r2SCAN+rVV10 gives La4Bi4O3S8F (I-42m) an average volume per atom of 22.2 A^3/atom.